Simulation summary

Ba2PtAuAs2 (P-6m2), +1.5% biaxial strain in the (11-20) plane | DFT (r2SCAN) | computed band gap: 0.0 eV
ordered GaTe0.5Se0.5, two-dimensional (2D) nanosheet, in-plane strain: +3%, biaxial | MACE-MPA-0 (machine-learned potential) | lowest optical phonon at the zone centre (negative if imaginary): 47.21 cm⁻¹